## MnFePd<sub>6</sub> (space group P4/mmm)
r2SCAN meta-GGA results
calculated band gap E<sub>g</sub>: 0.00 eV

## Sn<sub>2</sub>Si<sub>4</sub>C<sub>5</sub>Ge (space group P3m1), biaxially strained by -1% in the (0001) plane
rev-vdW-DF2 results
calculated band gap E<sub>g</sub>: 0.00 eV

## stannite-type Cu<sub>2</sub>CdSnTe<sub>4</sub>, under 0.5 GPa pressure
DFT (PBEsol) results
calculated band gap E<sub>g</sub>: 0.00 eV

## Ba<sub>2</sub>HfZrO<sub>6</sub> (space group Fm-3m), at the lattice parameters of Ba<sub>2</sub>ZrTiO<sub>6</sub>
HSE06 hybrid DFT results
calculated band gap E<sub>g</sub>: 5.08 eV